the 180° domain wall on (110) in tetragonal PbTiO3 / HSE06 on r2SCAN+rVV10 geometries (remark: not checked against measurements) / domain wall formation energy (DWE): 207.3 mJ/m²
180-degree domain wall lying in (010) in ferroelectric Pca21 Hf₀.₃₇₅Zr₀.₆₂₅O₂, tetragonal mode unchanged in sign across the wall, no offset between polar layers, one random occupation of a 216-site cell / r2SCAN on r2SCAN+rVV10 geometries (remark: not checked against measurements) / domain wall formation energy (DWE): 328 mJ/m² / mean barrier for the wall to move one step, held flat (with oxygen staying in its cation tetrahedron): 35 mJ/m²
the 180° domain wall on (31-40) in wurtzite SiC, an IDB* with a kink every 3½ cells, whose step moves those kinks, at -4% biaxial strain across the polar axis / r2SCAN+rVV10 (remark: not checked against measurements) / domain wall formation energy (DWE): 633.8 mJ/m² / Ea for one-step motion of the whole domain wall, per unit area: 353.8 mJ/m² / lattice depinning field of the domain wall moving as a whole, 0 K: 41 MV/cm / ΔP across the domain wall: 420.6 μC/cm²
the 180° domain wall on (010) in polar orthorhombic (Pca21) Zr0.806Ti0.194O2, with the tetragonal pattern kept and the polar layers in register, one random arrangement of 216 sites / r2SCAN on r2SCAN+rVV10 geometries (remark: not checked against measurements; the walls aren't all flat) / domain wall formation energy (DWE): 49 mJ/m²
the 180° domain wall on (31-40) in wurtzite GaN, an IDB* with a kink every 3½ cells, whose step moves those kinks, at +4% biaxial strain across the polar axis / GGA-PBEsol (remark: not checked against measurements) / domain wall formation energy (DWE): 275.2 mJ/m² / Ea for one-step motion of the whole domain wall, per unit area: 110.2 mJ/m² / ΔP across the domain wall: 240.2 μC/cm²
180-degree domain wall lying in (110) in ferroelectric Pca21 HfO₂, with the tetragonal pattern reversed and the polar layers in register / GGA-PBEsol (remark: not checked against measurements) / domain wall formation energy (DWE): 165.7 mJ/m² / domain-wall migration barrier for a one-step shift of the whole wall, with O staying in its cation tetrahedron: 627.9 mJ/m² / polarization discontinuity across the wall, O retained in its cation tetrahedron: 108.7 μC/cm²
the 180° domain wall on (11-20) in wurtzite Al0.667Gd0.333N, the armchair inversion boundary, one random arrangement of 240 sites / r2SCAN on r2SCAN+rVV10 geometries (remark: not checked against measurements) / domain wall formation energy (DWE): 212 mJ/m² / mean domain-wall motion barrier (rigid planar wall, one step): 184 mJ/m²
the 180° domain wall on (11-20) in wurtzite AlP, the armchair inversion boundary / r²SCAN (remark: not checked against measurements) / domain wall formation energy (DWE): 237.2 mJ/m² / Ea for one-step motion of the whole domain wall, per unit area: 251.9 mJ/m² / ΔP across the domain wall: 183.9 μC/cm²
180-degree domain wall lying in (100) in ferroelectric Pca21 ZrO₂, with the tetragonal pattern reversed and the polar layers in register, at -3% biaxial strain across the polar axis / HSE06 on r2SCAN+rVV10 geometries (remark: not checked against measurements) / domain wall formation energy (DWE): 130.4 mJ/m² / domain-wall migration barrier for a one-step move of the whole wall, oxygen crossing the cation plane: 45.4 mJ/m²
the 180° domain wall on (31-40) in wurtzite LiI, an IDB* with a kink every 3½ cells, whose step moves those kinks / LDA on r2SCAN+rVV10 geometries (remark: not checked against measurements) / domain wall formation energy (DWE): 32.8 mJ/m² / Ea for one-step motion of the whole domain wall, per unit area: 17.1 mJ/m²
180-degree domain wall lying in (010) in ferroelectric Pca21 Hf₀.₆₂₅Zr₀.₃₇₅O₂, tetragonal order parameter reversed, polar layers in phase, local symmetry Pbca, one randomly generated arrangement with 168 sites / HSE06 on r2SCAN+rVV10 geometries (remark: not checked against measurements) / domain wall formation energy (DWE): -7 mJ/m² / mean barrier for the wall to move one step, held flat (with oxygen crossing the cation plane): 276 mJ/m²
the 180° domain wall on (11-20) in wurtzite ZnSe, the armchair inversion boundary / r2SCAN+rVV10 (remark: not checked against measurements) / domain wall formation energy (DWE): 177.2 mJ/m² / Ea for one-step motion of the whole domain wall, per unit area: 125.2 mJ/m² / lattice depinning field of the domain wall moving as a whole, 0 K: 24 MV/cm / ΔP across the domain wall: 116.6 μC/cm²
the 180° domain wall on (10-10) in wurtzite ZnS, the zigzag inversion boundary IDB* / GGA-PBEsol (remark: not checked against measurements) / domain wall formation energy (DWE): 155.4 mJ/m² / Ea for one-step motion of the whole domain wall, per unit area: 255.2 mJ/m² / ΔP across the domain wall: 129.0 μC/cm²
180° ferroelectric domain wall lying in the (10-10) plane of wurtzite Al₀.₂₅₀In₀.₇₅₀N, zigzag IDB* wall, 1 random configuration, cell size 216 sites / LDA on r2SCAN+rVV10 geometries (remark: not checked against measurements) / domain wall formation energy (DWE): 240 mJ/m² / mean domain-wall motion barrier (rigid planar wall, one step): 453 mJ/m²
180° ferroelectric domain wall lying in the (11-20) plane of wurtzite BeO, a-plane (armchair) inversion domain boundary, +2% basal-plane biaxial strain / HSE06 on r2SCAN+rVV10 geometries (remark: not checked against measurements) / domain wall formation energy (DWE): 216 mJ/m² / Ea for one-step motion of the whole domain wall, per unit area: 269.5 mJ/m²
(011) head-to-tail 90° domain wall in ferroelectric orthorhombic Hf₀.₅Zr₀.₅O₂ (Pca21), a twin that exchanges b and c, by the operation (-a,c,b), cations ordered in planes that alternate along a / GGA-PBEsol (remark: not checked against measurements) / domain wall formation energy (DWE): 525.1 mJ/m² / domain-wall migration barrier for a one-step shift of the whole wall, with O staying in its cation tetrahedron: 130.5 mJ/m² / polarization discontinuity across the wall, O retained in its cation tetrahedron: 77.2 μC/cm²
180-degree domain wall lying in (110) in ferroelectric Pca21 Zr₀.₇₅Hf₀.₂₅O₂, with the tetragonal pattern kept and the polar layers in register, cations ordered with one Hf in each 12-atom cell / GGA-PBEsol (remark: not checked against measurements) / domain wall formation energy (DWE): 294.3 mJ/m² / domain-wall migration barrier for a one-step shift of the whole wall, with O staying in its cation tetrahedron: 54.3 mJ/m² / polarization discontinuity across the wall, O retained in its cation tetrahedron: 108.9 μC/cm²
(10-10) 180° domain boundary of R3c LiTaO₃, X DW, +2% biaxial strain ⊥ Ps / HSE06 on r2SCAN+rVV10 geometries (remark: not checked against measurements; the cell's two walls differ) / domain wall formation energy (DWE): 73.9 mJ/m² / Ea for one-step motion of the whole domain wall, per unit area: 6.3 mJ/m²
180° ferroelectric domain wall lying in the (10-10) plane of wurtzite AlN, zigzag inversion domain boundary IDB* / LDA on r2SCAN+rVV10 geometries (remark: not checked against measurements) / domain wall formation energy (DWE): 265.7 mJ/m² / Ea for one-step motion of the whole domain wall, per unit area: 517.7 mJ/m²
the 180° domain wall on (10-10) in wurtzite InN, the zigzag inversion boundary IDB*, at -2% biaxial strain across the polar axis / GGA-PBEsol (remark: not checked against measurements; one structure has almost no gap) / domain wall formation energy (DWE): 229.6 mJ/m² / Ea for one-step motion of the whole domain wall, per unit area: 444.5 mJ/m²
180° ferroelectric domain wall lying in the (10-10) plane of wurtzite Al₀.₇₅₀In₀.₂₅₀N, zigzag IDB* wall, 1 random configuration, cell size 216 sites / r2SCAN on r2SCAN+rVV10 geometries (remark: not checked against measurements) / domain wall formation energy (DWE): 229 mJ/m² / mean domain-wall motion barrier (rigid planar wall, one step): 554 mJ/m²
the 180° domain wall on (21-30) in wurtzite CuBr, an IDB* with a kink every 2½ cells, whose step moves those kinks, at +3% biaxial strain across the polar axis / GGA-PBEsol (remark: not checked against measurements) / domain wall formation energy (DWE): 15.7 mJ/m² / Ea for one-step motion of the whole domain wall, per unit area: 32.2 mJ/m² / ΔP across the domain wall: 54.2 μC/cm²
the 180° domain wall on (010) in polar orthorhombic (Pca21) Zr0.982Si0.018O2, with the tetragonal pattern reversed and the polar layers in register, which is locally Pbca, one random arrangement of 168 sites / LDA on r2SCAN+rVV10 geometries (remark: not checked against measurements) / domain wall formation energy (DWE): -30 mJ/m²
180° ferroelectric domain wall lying in the (10-10) plane of wurtzite Al₀.₇₅₀Ga₀.₂₅₀N, zigzag IDB* wall, 1 random configuration, cell size 216 sites / LDA on r2SCAN+rVV10 geometries (remark: not checked against measurements) / domain wall formation energy (DWE): 289 mJ/m² / mean domain-wall motion barrier (rigid planar wall, one step): 547 mJ/m²
180° ferroelectric domain wall lying in the (21-30) plane of wurtzite Al₀.₄₁₇Ga₀.₅₈₃N, IDB*, kink density 1 per 2.5 cells, wall displacement via kink migration, single random-alloy realization, 216 sites / PBEsol on r2SCAN+rVV10 geometries (remark: not checked against measurements) / domain wall formation energy (DWE): 345 mJ/m²
180-degree domain wall lying in (010) in ferroelectric Pca21 Hf₀.₇₅Zr₀.₂₅O₂, with the tetragonal pattern kept and the polar layers in register, cations ordered with one Zr in each 12-atom cell / HSE06 on r2SCAN+rVV10 geometries (remark: not checked against measurements) / domain wall formation energy (DWE): 343.7 mJ/m² / domain-wall migration barrier for a one-step shift of the whole wall, with O staying in its cation tetrahedron: 59.8 mJ/m²
180° ferroelectric domain wall lying in the (21-30) plane of wurtzite Al₀.₇₅₀Y₀.₂₅₀N, IDB*, kink density 1 per 2.5 cells, wall displacement via kink migration, single random-alloy realization, 216 sites / LDA on r2SCAN+rVV10 geometries (remark: not checked against measurements; a lower form on the path isn't counted) / domain wall formation energy (DWE): 218 mJ/m²
(11-20) 180° domain boundary of R3c LiNbO₃, Y wall at +2% equibiaxial strain transverse to Ps / HSE06 on r2SCAN+rVV10 geometries (remark: not checked against measurements) / domain wall formation energy (DWE): 180.5 mJ/m² / Ea for one-step motion of the whole domain wall, per unit area: 32.4 mJ/m²
180° ferroelectric domain wall lying in the (10-10) plane of wurtzite Al₀.₇₄₁Mg₀.₁₃₀Zr₀.₁₃₀N, zigzag IDB* wall, 1 random configuration, cell size 216 sites / r2SCAN on r2SCAN+rVV10 geometries (remark: not checked against measurements) / domain wall formation energy (DWE): 161 mJ/m² / mean domain-wall motion barrier (rigid planar wall, one step): 338 mJ/m²
the 180° domain wall on (31-40) in wurtzite CdSe, an IDB* with a kink every 3½ cells, whose step moves those kinks, at +3% biaxial strain across the polar axis / r²SCAN (remark: not checked against measurements) / domain wall formation energy (DWE): 78 mJ/m² / Ea for one-step motion of the whole domain wall, per unit area: 33.6 mJ/m² / ΔP across the domain wall: 88.5 μC/cm²
the 180° domain wall on (11-20) in wurtzite Zn0.917Be0.083O, the armchair inversion boundary, one random arrangement of 240 sites / r2SCAN on r2SCAN+rVV10 geometries (remark: not checked against measurements) / domain wall formation energy (DWE): 198 mJ/m² / mean domain-wall motion barrier (rigid planar wall, one step): 135 mJ/m²
180° ferroelectric domain wall lying in the (11-20) plane of wurtzite ZnO, a-plane (armchair) inversion domain boundary, -4% basal-plane biaxial strain / HSE06 on r2SCAN+rVV10 geometries (remark: not checked against measurements) / domain wall formation energy (DWE): 207 mJ/m² / Ea for one-step motion of the whole domain wall, per unit area: 209.4 mJ/m²